Simulation summary

- VCdCuO4 [Cmcm, No. 63]: derived from the RPA on formation and cohesion (on r²SCAN's orbitals) RPA formation energy per O atom -2.97 eV
- NaBS2 [R-3c, No. 167]: derived from diffusion Monte Carlo on cohesion (with LDA's fixed nodes) and from the RPA on formation and cohesion (on r²SCAN's orbitals) cohesive energy missed by the RPA 0.17 eV per atom
- CoFe6Ge [R3m, No. 160], (11-20) facet: DFT-r2SCAN electron work function 4.76 eV
- InBi2Se4I [Cmcm, No. 63]: r²SCAN+rVV10 formation energy from the elements -0.53 eV per atom
- Al2Sr3O6 [I4/mmm, No. 139]: diffusion Monte Carlo on cohesion (with LDA's fixed nodes) DMC cohesive energy 5.80 eV per atom
- CrB-type MnB, double counting: fixed, bands: r2scan, kelvin: 600: r²SCAN+DMFT at 600 K with a fixed double counting, paramagnetic PM-state E_gap (DMFT) 0.0 eV, highest DMFT-calculated instantaneous local moment along the quantization axis 2.17 Bohr magnetons; vs experiment: MnB (Pnma): band gap 0 eV (a metal, no gap)
- BeCd4Te5 [I-4, No. 82]: r²SCAN+rVV10 bulk modulus B 46 GPa
- Al2Sc4O9 [P2_1/c, No. 14]: DFT-r2SCAN electronic contribution to the dielectric constant from r2SCAN 3.85
- CsCl-type NiMn, (210) facet: DFT-r2SCAN E_surf 2.21 J m⁻²
- AuCl [I4_1/amd, No. 141]: DFT-r2SCAN electronic contribution to the dielectric constant from r2SCAN 5.02
- Sr2BeO3 [Cmce]: diffusion Monte Carlo on cohesion (with LDA's fixed nodes) DMC cohesive energy 5.491 eV per atom
- Cd3Se2S [Cc]: r²SCAN+rVV10 bulk modulus B 57 GPa
- Co2P5O16 [P2/c, No. 13]: r²SCAN+U shear modulus μ 41 GPa, Young modulus 97 GPa
- Ti2Ba3O7 [Fmm2, No. 42]: DFT-r2SCAN net magnetization 0.00 Bohr magnetons per atom
- MoHf2O6 [P-1, No. 2], double counting: fixed, bands: pbesol, kelvin: 600: PBEsol+DMFT at 600 K with a fixed double counting, paramagnetic PM-state E_gap (DMFT) 0.59 eV, max. long-lived local moment m_z (DMFT, PM phase) 1.82 Bohr magnetons, highest DMFT-calculated instantaneous local moment along the quantization axis 2.20 Bohr magnetons
- AlSiSe3 [P-31m]: the RPA on formation and cohesion (on r²SCAN's orbitals) E_coh (RPA) 3.73 eV per atom, formation energy from exact exchange plus RPA correlation (EXX+RPA) -0.77 eV per atom
- GaSe2 [P-1]: a fit to the RPA's screening (on r²SCAN's bands) inverse range of the dielectric screening 1.20 Å⁻¹
- Ni4Sr3Li3N4 [Immm, No. 71]: PBEsol+DMFT at 600 K DMFT magnetic-ion character of the band-edge states (lesser of the two edge values, 0 if there is no gap or a broad band defines it) 0.00 %
- Ra3RuO6 [C2/m], (001) surface: DFT-r2SCAN E_surf 0.55 J m⁻²
- GaLiK2F6 [Fm-3m, No. 225], (111) facet: DFT-r2SCAN IP 7.18 eV
- Al2Ag2SeS3 [C2, No. 5]: r²SCAN+rVV10 volume 21.7 Å³ per atom
- Ba2Ti11O24 [P1]: r²SCAN+U net magnetization 0.00 Bohr magnetons per atom
- Ca2(CO3)F2 [Pbcn]: DFT-r2SCAN shear modulus μ 36 GPa, Young modulus 95 GPa
- wurtzite MgTe: r²SCAN+rVV10 mass per unit volume 3.77 g/cm³, E_hull (compound itself excluded from the hull) -493 meV/atom, cohesion energy 3.19 eV per atom; vs experiment: density 3.85 g/cm³ (wurtzite); MgTe (phase not stated): cohesive energy 571 kJ/mol, or 2.96 eV per atom (heats of formation)
- half-Heusler YNiBi [F-43m]: the RPA on a second structure type (on r²SCAN's orbitals) random phase approximation (RPA) energy difference, ZrBeSi prototype minus this structure 187 meV/atom
- Rb2CaCl4 [I4/mmm]: DFT-HSE06 calculated minimum direct energy gap 6.40 eV
- MgNi2Si2 [I4/mmm], (102) surface, no spin: DFT-r2SCAN electron work function 4.31 eV
- NiPt2 [Pnma]: DFT-r2SCAN mass per unit volume 17.74 g/cm³, E_hull (compound itself excluded from the hull) 23 meV/atom, cohesion energy 5.44 eV per atom, density of states at the Fermi level 0.89 per eV per atom
- Co3ScB2 [P6/mmm, No. 191]: DFT-r2SCAN largest atomic magnetic moment 0.55 Bohr magnetons, saturation magnetic polarisation J_s 0.00 T, abs((N_↑ − N_↓)/(N_↑ + N_↓)) at E_F 0.00 %, lowest energy among non-FM spin configurations, referenced to FM -13 meV per magnetic atom
- InSc2N [P6_3/mmc, No. 194]: DFT-r2SCAN formation energy from the elements -1.33 eV per atom
- Lu6Ge4O17 [P2/c, No. 13], (001) facet: DFT-r2SCAN E_surf 1.33 J m⁻²
- delafossite CrCuO2: spin-polarised G₀W₀@HSE06 onset of empty d states above E_C in HSE06-based G0W0 0.00 eV